{"compound": "(11-20)-oriented UHg2 surface", "space_group": "P6/mmm, #191", "system": "10.1 Å thick film", "method": "HSEsol", "theoretical band gap [eV]": 0.0}
{"compound": "CsNaCuP", "space_group": "P21/m, #11", "system": "selenium-on-phosphorus substitution, 1 in every 8 substituted", "method": "r²SCAN", "remark": "doubtful", "substitution energy [eV]": -0.4}
{"compound": "MgCd5S4Te2", "space_group": "P3m1, #156", "system": "selenium-on-tellurium substitution (next to 4 Cd), 1 in every 8 substituted", "method": "r²SCAN", "substitution energy [eV]": -0.6}
{"compound": "(100)-oriented ordered PtGe0.5Sn0.5 surface", "space_group": "Pmmn, #59", "system": "11.9 Å thick film", "method": "r²SCAN", "electron work function [eV]": 4.7}